First-principles data

formula & symmetry & system & theory & remark & result \\
\hline
V2RuB2 & P4/mbm & - & r2SCAN & the magnetic order is undecided & magnetic moment 0.1 μB/atom \\
I$_2$STl$_4$ & Pbam, No. 55 & - & r2SCAN+rVV10 & - & mass density 7.12 g/cm3; decomposition energy ΔE$_d$ (compound minus competing phases) 65 meV per atom; cohesive energy E$_c$ 2.74 eV/atom \\
B$_2$CoTa$_2$ & Immm, No. 71 & - & r2SCAN & - & shear modulus μ 204 GPa; Young's modulus 494 GPa \\
CuF$_6$Pb & P$\bar{1}$, No. 2 & - & r2SCAN+U & - & shear modulus μ 19 GPa; Young's modulus 47 GPa \\
Dy$_6$Mn$_{23}$ & Fm$\bar{3}$m, No. 225 & (311)-oriented surface & r2SCAN & - & surface energy 1.7 J/m^2 \\
ordered Mg$_{0.5}$Hg$_{0.5}$SiP$_2$ & I$\bar{4}$, No. 82 & - & HSE06 & - & calculated minimum direct band gap 2.22 eV \\
Ag$_9$Al$_2$Sr & I4$_1$/amd, No. 141 & - & r2SCAN & - & mass density 8.06 g/cm3; decomposition energy ΔE$_d$ (compound minus competing phases) 22 meV per atom; cohesive energy E$_c$ 3.02 eV/atom; total density of states (TDOS) at E$_F$ 0.32 per eV per atom \\
monoclinic Gd$_2$Mo$_3$O$_{12}$ & - & (021)-oriented surface & r2SCAN+U & perhaps lowered by a distortion & surface energy 0.6 J/m^2 \\